First-principles data

Calculations on the (110) face of HfCu2 (I4/mmm, No. 139) (film 9.2 angstroms in thickness) with r2SCAN meta-GGA yield a vacuum work function of 4.38 eV.

Calculations on the (11-20) surface of YZrN2 (R-3m) (13.2 Å film) with HSE06 hybrid DFT yield a vacuum work function of 2.13 eV.

With DFT (PBEsol), we obtain for the (110) face of MnP-type PtGe (Pnma, No. 62) (film 7.8 angstroms in thickness) a vacuum work function of 4.79 eV.

With r2SCAN meta-GGA, we obtain for P at the S position (next to 2 Nb and 1 W) in a sheet of NbWSnS6 (substitution level 1/30) a vacuum work function of 5.91 eV.

Calculations on the (110) face of B19 WIr (film 8.2 angstroms in thickness) with vdW-DF-C09 yield a vacuum work function of 4.17 eV.

Calculations on the (100) surface of LaYSbO2 (I4mm) (9.8 Å film) with HSE06 hybrid DFT (remark: doubtful) yield a vacuum work function of 2.68 eV.

With rev-vdW-DF2, we obtain for the (100) face of Ti5WGe2Si2 (Cmmm, No. 65) (film 3.5 angstroms in thickness) a vacuum work function of 4.07 eV.

Calculations on the (110) surface of Co2Pt3 (I4/mmm) (3.8 Å film) with r²SCAN+SOC yield a vacuum work function of 5.24 eV.

Calculations on the (0001) surface of Pd6AuIn8 (R-3) (11.0 Å film) with DFT (PBEsol) yield a vacuum work function of 4.20 eV.

Calculations on a two-dimensional structure of Zr2VTe6 with TM yield a vacuum work function of 4.93 eV.

With DFT-LDA, we obtain for the (101) face of Mg2Pt (I4/mcm, No. 140) (film 6.3 angstroms in thickness) a vacuum work function of 4.08 eV.

Calculations on the (010) face of Ag2In5Sn (Cm, No. 8) (film 4.8 angstroms in thickness) with optPBE-vdW yield a vacuum work function of 4.20 eV.